Calculated properties

amorphous InGaZnO4, In atom (bonded to 6 O; 3.66 Å from the defect) at interstitial H (charge -1; as H on metal; nearest metals Zn at 1.6 Å, Zn at 1.7 Å, Ga at 2.5 Å, Ga at 2.8 Å and In at 3.5 Å) | LAK on r2SCAN geometries (remark: such values missed their lab check, which had only other elements; a learned potential made the glass; usually not the lowest form at this charge; includes a lasting rearrangement of the glass) | ¹¹⁵In NMR quadrupolar coupling parameter C_Q 145 MHz